DFT results

We ran PBE+D4 on orthorhombic MgCuO2 (Amm2) and found that its calculated band gap is 0.0 eV.

We ran PBE on NaLiO (P63/mmc) and found that its cell parameter a is 3.335 Å and its unit-cell edge length c is 6.813 Å.

We ran WC on Fe2CoNiB4 (Pm) and found that its density of states N(E) averaged over approximately EF ± 0.4 eV is 0.521 states/eV per atom, its spin polarization near EF is -33.42 % and its highest spin moment of any atom is 0.577 μ_B.

We ran PBEsol on Sb at the Nb position (Sb_Nb) in hexagonal Ta2NbN3 (P-62m) (1 of 6 replaced) and found that its cell parameter a is 5.214 Å, its unit-cell edge length c is 5.860 Å, its ⟨dNN⟩ (dopant site, 6-fold coordination) is 2.307 Å and its ΔV_atom/V_atom is 2.216 %.

When neutral antisite Se on the Pt sublattice (Se_Pt) in 1T-PtSe2 (in the platinum-rich limit, using a cell of 27 atoms) is calculated with PBE+D3(BJ), the defect formation enthalpy ΔHf is 2.2 eV.

We ran LDA on a (010)-oriented monoclinic Co3Al4 surface (Cm) (film 4.1 angstroms in thickness) and found that its density of states N(E) averaged over approximately EF ± 0.2 eV is 1.329 states/eV per atom.

When a neutral Ni vacancy defect (Vac_Ni) in D03 Fe3Ni (in the iron-rich limit, using a cell of 32 atoms) is calculated with PET-OMat-S (machine-learned potential), the defect formation enthalpy ΔHf is 1.7 eV.

We ran PBEsol on a neutral Hf vacancy defect (Vac_Hf) (site 2 of 2) in monoclinic HfTiN2 (P2/m) (24 atoms per supercell) and found that its density of states N(E) averaged over approximately EF ± 0.4 eV is 0.339 states/eV per atom.

When antifluorite K2ReCl6 (Fm-3m) is calculated with PBE (remark: not the ground state), the volumetric mass density is 3.156 g/cm^3, the avg. NN distance rNN is 2.632 Å, the cell parameter a is 10.01 Å and the mean nearest-neighbour distance of Cl is 2.371 Å. Measurements on it find a density of 3.34 g/cm³ and a = 9.88 Å (K2PtCl6 type (J1_1)).

When a thin (100)-oriented layer of ZrO2 (approximately 8 Å thick, with Se on the outermost O sites) is calculated with HSE06@PBE (remark: doubtful: the cells may differ in a second way, such as a distortion that only some of them made, so their differences needn't come from the stated change), the EA is 3.9 eV.

We ran PBEsol on O at the N position (O_N) (site 3 of 6) in trigonal In2Ga3AlN6 (P3m1) (1 of 24 replaced) and found that its cell parameter a is 3.284 Å, its unit-cell edge length c is 16.22 Å, its ⟨dNN⟩ (dopant site, 4-fold coordination) is 2.105 Å and its ΔV_atom/V_atom is 0.749 %.

We ran WC on cubic GaB3Sb4 (P-43m) and found that its calculated band gap is 0.0 eV.